First-principles data

Crystal & Symmetry & System & Theory & Result \\
\hline
CuAu-type InGaAs2 & - & uniaxial [110] strain of -1.5% & PBE+D3(BJ) & energy relative to the unstrained structure 0.937 meV atom⁻¹; stress along the uniaxial loading direction (positive for tension) -0.791 GPa \\
hexagonal-diamond germanium & - & uniaxial [11-20] strain of +2% & rev-vdW-DF2 & energy relative to the unstrained structure 3.003 meV atom⁻¹; stress along the uniaxial loading direction (positive for tension) 2.043 GPa \\
Ba2ZrTiO6 & P4mm & +1.5% biaxial strain in the (110) plane & PET-OMAD-S (machine-learned potential) & energy relative to the unstrained structure 5.705 meV atom⁻¹; avg. in-plane stress (+ = tension) 4.139 GPa \\
TiNbCN & Cm & biaxially strained by +1.5% in the (001) plane & PET-MAD-S 1.6 (machine-learned potential) & energy relative to the unstrained structure 6.569 meV atom⁻¹; avg. in-plane stress (+ = tension) 6.626 GPa \\
GeTaVS6 & - & sheet, +1.5% in-plane uniaxial strain perpendicular to the shortest lattice vector & PET-OMAD-S (machine-learned potential) & energy relative to the unstrained structure -1.888 meV atom⁻¹; uniaxial stress as force per unit width (positive for tension) 0.126 N/m \\
cubic calcium titanium trioxide & - & biaxially strained by -1% in the (001) plane & rigid-ion Morse (force field) & energy relative to the unstrained structure 2.277 meV atom⁻¹; avg. in-plane stress (+ = tension) -3.261 GPa \\
Li2ClF & P4/mmm & +3% strain along the [100] axis, no transverse cell relaxation & PBE+D3(BJ) & energy relative to the unstrained structure 3.163 meV atom⁻¹; stress along the uniaxial loading direction (positive for tension) 2.585 GPa \\
gallium monoarsenide & - & uniaxial [110] strain of +3% & bond-order (force field) & energy relative to the unstrained structure 6.674 meV atom⁻¹; stress along the uniaxial loading direction (positive for tension) 3.145 GPa \\
Cd3Pr & R-3m & biaxially strained by +2% in the (0001) plane & PET-OMat-S (machine-learned potential) & energy relative to the unstrained structure 5.089 meV atom⁻¹; avg. in-plane stress (+ = tension) 1.622 GPa \\
Sr2ScTaO6 & Amm2 & [001], [100] shear strain component = +3.6% & GGA-PBEsol & energy relative to the unstrained structure 3.656 meV atom⁻¹; shear stress component 2.465 GPa \\
Hf2ZrNbO8 & Pmm2 & +2.4% uniaxial strain along [001], other dimensions held & MACE-MPA-0 (machine-learned potential) & energy relative to the unstrained structure 5.777 meV atom⁻¹; stress along the uniaxial loading direction (positive for tension) 6.439 GPa \\
GeSi5 & I-4m2 & biaxially strained by -1.5% in the (001) plane & GGA-PBE & energy relative to the unstrained structure 4.886 meV atom⁻¹; avg. in-plane stress (+ = tension) -2.518 GPa \\